Q: What does DFT-PBEsol give for Pb2HfTaO6 (P4/mmm) (+0.5% biaxial strain in the (001) plane)?
A: The unit-cell parameter a is 4.099 Å, the c-axis length is 8.121 Å, the mass per unit volume is 10.58 g/cm3, the average nearest-neighbor distance is 2.192 Å, the minimum distance from O to its nearest neighbors is 1.982 Å and the distance from oxygen to the furthest atom in its first coordination sphere is 2.078 Å.

Task: estimate the PET-OMAD-S (machine-learned potential) result for TiWO5 (Pmn21).
Answer: frequency of the lowest Γ-point optical mode (negative values denote imaginary frequencies) 25.80 cm-1

Task: estimate the DFT-PBEsol result for Zn2AgBiO4 (Pmc21).
Answer: distance from oxygen to the furthest atom in its first coordination sphere 2.159 Å

Q: What does DFT-PBE give for AlBNP (P3m1)?
A: The calculated direct gap Eg,dir is 1.290 eV.

Q: What does DFT-PBE give for Co3Cu2 (P3m1) (+2% equibiaxial strain in (0001)) (remark: doubtful)?
A: The strain energy per atom is 9.831 meV per atom.

Task: estimate the HSEsol result for an ultrathin sheet of InGaSe2.
Answer: VBM depth below vacuum 6.5 eV

Task: estimate the DFT-r2SCAN result for Ni3Fe4 (C2/m).
Answer: heat of formation 0.1 eV per atom

Q: What does DFT-PBEsol give for Ge2HfN4 (Pm) (remark: doubtful)?
A: The harmonic average of the effective mass of holes over crystal directions is 1.829 mₑ.

Q: What does PET-OMat-S (machine-learned potential) give for TiTaSi2 (P4/mmm)?
A: The heat of formation is -0.3 eV per atom.

Task: estimate the DFT-PBE result for LiMnF3 (R-3) (remark: not the ground state).
Answer: total magnetic moment per atom 1.0 μB per atom

Q: What does DFT (LDA) give for B2 HfCo (Pm-3m) (remark: doubtful; without LO-TO splitting)?
A: The ω_max(Γ) is 176 cm-1.

Q: What does PET-MAD-S 1.6 (machine-learned potential) give for TaNbO5 (Cm) (-1.5% equibiaxial strain in (001))?
A: The V/N is 17 Å³/atom.

Q: What does GW (G₀W₀@PBEsol) give for VCoSi (F-43m) (biaxially strained by -3% in the (001) plane, cell otherwise fixed)?
A: The calculated VBM–CBM gap is 0.7 eV.

Task: estimate the rev-vdW-DF2 result for Ru2AsSi (Fm-3m).
Answer: heat of formation -0.1 eV per atom

Task: estimate the DFT-PBEsol result for AgAuNi2In8 (P422).
Answer: V/N 20 Å³/atom

Task: estimate the DFT (LDA) result for CdHgTe2 (P-6m2) (at 0.5 GPa) (remark: doubtful).
Answer: density of electronic states g(E) within roughly 0.2 eV on either side of the Fermi level 0.273 states/eV per atom

Task: estimate the rigid-ion Morse (force field) result for Co3Al2GeO8 (Imm2).
Answer: V/N 10 Å³/atom

Q: What does DFT-PBEsol give for an ultrathin sheet of Ge2SbScSe5?
A: The calculated VBM–CBM gap is 0.7 eV.

Task: estimate the r²SCAN+rVV10 result for ZrGeSi2O8 (P3m1).
Answer: harmonic average of the effective mass of holes over crystal directions 2.030 mₑ

Q: What does DFT (LDA) give for SnGe2Te2Se (P1) (remark: doubtful: it includes the strain energy of another functional's geometry)?
A: The heat of formation is -0.2 eV per atom.

Q: What does DFT-PBEsol give for GeSi3O8 (P3) (+0.8% axial strain in the [0001] direction)?
A: The V/N is 16 Å³/atom.

Task: estimate the DFT-PBEsol result for ScTaSbP (P-6m2) (+2.4% axial strain along [0001] at fixed cross-section).
Answer: density of electronic states g(E) within roughly 0.4 eV on either side of the Fermi level 0.453 states/eV per atom, strain energy per atom 6.138 meV per atom and uniaxial stress σ (positive in tension) 4.007 GPa

Task: estimate the DFT-PBEsol result for CuFe2S4 (Fd-3m) (at a pressure of 1.5 GPa) (remark: doubtful: two programs disagree under PBEsol).
Answer: maximum site-projected spin moment 0.985 Bohr magnetons

Task: estimate the SevenNet-l3i5 (machine-learned potential) result for Ag2YInSe4 (I-4).
Answer: isotropic shear modulus μ (Hill approximation) 9.19 GPa, aggregate Young's modulus Y (VRH) 25.74 GPa, C11 50.14 GPa, C12 38.56 GPa, C13 39.98 GPa and C33 52.57 GPa

Q: What does GLLB-SC give for HfZrO4 (Pc) (-1.5% equibiaxial strain in (001)) (remark: doubtful)?
A: The electron effective mass m* is 2.27 mₑ.

Q: What does optB88-vdW give for K2RbBiCl6 (Fm-3m) (at a pressure of 3 GPa)?
A: The calculated VBM–CBM gap is 3.8 eV.

Q: What does DFT-PBE give for MgSiP2 (R-3m)?
A: The heat of formation is -0.2 eV per atom.

Task: estimate the HSE06@PBE result for an ultrathin sheet of WMoS4 (+1% in-plane biaxial strain).
Answer: calculated direct gap Eg,dir 2.149 eV

Q: What does DFT (LDA) give for gamma-MoC?
A: The density of electronic states g(E) within roughly 0.2 eV on either side of the Fermi level is 0.206 states/eV per atom and the average Fermi velocity is 5.757 10⁵ m/s.

Q: What does DFT (LDA) give for B4AsN3 (P-43m)?
A: The calculated VBM–CBM gap is 0.8 eV.

Q: What does DFT-PBE give for CoAl (C2/m) (-1% equibiaxial strain in (010))?
A: The distance from cobalt to the furthest atom in its first coordination sphere is 3.005 Å and the strain along the (010) plane normal is 0.726 %.

Q: What does PBE0@PBE give for SnGe2SiO8 (Pmmm)?
A: The calculated VBM–CBM gap is 3.7 eV.